compound, symmetry, method, remark, heat of formation [eV atom⁻¹]
Th2AlH4, I4/mcm, GGA-PBEsol, -, -0.51
CdN4, C2/m, PET-MAD-S 1.6 (machine-learned potential), -, 0.56
IrNi3Si4, Pm, GGA-PBEsol, doubtful: it includes the strain energy of another functional's geometry, -0.61
HfSnSe4, P-3m1, LDA, doubtful: it includes the strain energy of another functional's geometry, -0.82
Ta2Se5, I4/mmm, MACE-MPA-0 (machine-learned potential), -, -0.27
TiNiTl, P-62m, optB86b-vdW, doubtful: it includes the strain energy of another functional's geometry, -0.05
Ge6S5Se, P2/m, GGA-PBEsol, -, -0.29
InAlAsN, Pmm2, SCAN, doubtful: it includes the strain energy of another functional's geometry, -0.36
GeZn2O3, P63mc, GGA-PBE, -, -1.16
PdCu3InBi, P-6m2, GGA-PBE, -, 0.07
SmFe2Pb2, I4/mmm, GGA-PBEsol, -, 0.18
SnPtS4, P3m1, GGA-PBE, doubtful: it includes the strain energy of another functional's geometry, -0.34
CaHfCd2Sn4, P4/mmm, PET-OMAD-S (machine-learned potential), -, -0.30
W3ReS8, P-6m2, optB86b-vdW, doubtful: it includes the strain energy of another functional's geometry, -0.84
MnFe2Au, Pmm2, GGA-PBE, not the ground state, 0.11
BaNb2Bi2O11, R-3m, GGA-PBE, -, -1.76